According to r²SCAN, Ag4STe3Ti (space group Cm) has an electron band mass of 0.91 m_e. According to HSE06, CdAl4As4Te (space group R3m) has an electron band mass of 0.34 m_e. According to HSE06, Ca2CdO6W (space group R3) has an electron band mass of 1.10 m_e. According to LDA, ordered Cs0.75Li0.25Br (space group Pm-3m) has an electron band mass of 0.43 m_e. At the TASK level, LiSSeY (space group R3m) shows an electron band mass of 0.48 m_e. According to r²SCAN+rVV10, In2Ga2P3Sb (space group Cmm2) has an electron band mass of 0.08 m_e. At the r²SCAN level, Al2As4Ga3InP2 (space group P1) shows an electron band mass of 0.11 m_e. At the WC level, BiMgO3 (space group R-3) shows an electron band mass of 0.67 m_e. At the r²SCAN level, Lu2Al2GaN5 (space group R-3m) shows an electron band mass of 0.38 m_e. According to rVV10, SnBi4S7 (space group P-3m1) has an electron band mass of 0.23 m_e. At the MVS level, LaPbO2Cl (space group I4mm) shows an electron band mass of 0.51 m_e. According to HSE06, PbGe4S2Se3 (space group R3m) has an electron band mass of 0.24 m_e. At the r²SCAN level, BeCd2HgTe4 (space group I-42m) shows an electron band mass of 0.11 m_e. At the TASK level, NaBrCl2 (space group R-3m) shows an electron band mass of 2.10 m_e. According to r²SCAN+D3(BJ), Ga3O14Si2TaZn3 (space group P321) has an electron band mass of 0.35 m_e. According to PBEsol, KLiO6Ta2 (space group Fm-3m) has an electron band mass of 0.39 m_e.